Simulation summary

[GFN1-xTB (tight binding)] orthorhombic Al5P4As (Imm2) (remark: without LO-TO splitting): highest zone-center phonon frequency = 410 cm⁻¹